At the MACE-MPA-0+D3(BJ) (machine-learned potential) level, a two-dimensional crystal of Sb2SSeTe in C2/m (2 monolayers) shows a cleavage energy of 0.36 J/m2. At the vdW-DF-cx level, a two-dimensional crystal of Ti2Sn3S6Se4 in C2/m (2 monolayers) shows a cleavage energy of 0.32 J/m2. At the DFT-LDA level, a two-dimensional crystal of MoTe2 (molybdenum telluride) in P-6m2 (2 monolayers) shows a cleavage energy of 0.21 J/m2. According to rev-vdW-DF2, a two-dimensional crystal of N2SI2 in P21/c (1-layer slab) has a cleavage energy of 0.19 J/m2. According to rVV10, a two-dimensional crystal of BiSb2GaTe6 in P1 (2 monolayers) has a cleavage energy of 0.43 J/m2. According to PET-MAD-S 1.6+D3(BJ) (machine-learned potential), a sheet of Re2SSe3 in P-1 (3 layers) has a cleavage energy of 0.41 J/m2. According to r2SCAN+D3(BJ), a two-dimensional crystal of Sc2Bi2Sb2Te9 in Cm (2 monolayers) has a cleavage energy of 0.30 J/m2. According to PET-OMat-S+D3(BJ) (machine-learned potential), a sheet of Hf2S3Se in Pm (4 layers) has a cleavage energy of 0.43 J/m2. At the rVV10 level, a two-dimensional crystal of ordered PtS1.25Te0.75 in Pm (1-layer slab) shows a cleavage energy of 0.59 J/m2. At the HSE06+D3(BJ) level, a sheet of TiS5 in Cmcm (1 layer) shows a cleavage energy of 0.51 J/m2. At the r2SCAN+D3(BJ) level, a two-dimensional crystal of TaSn3S8 (tantalum tin sulfide) in C2/m (1-layer slab) shows a cleavage energy of 0.30 J/m2. At the PET-OMAD-S+D3(BJ) (machine-learned potential) level, a two-dimensional crystal of Mg2Al2Se5 (magnesium aluminum selenide) in P-3m1 (2 monolayers) shows a cleavage energy of 0.43 J/m2.